Formula  Method  Result
A15 RhCr3  PBEsol+DMFT  largest lasting moment of a d shell in the paramagnet 0.511 μB; largest instantaneous moment of a d shell 2.094 μB
infinite-layer CuSrO2  PBEsol+DMFT  largest lasting moment of a d shell in the paramagnet 0.148 μB; largest instantaneous moment of a d shell 0.745 μB; mass enhancement of the quasiparticles 1.553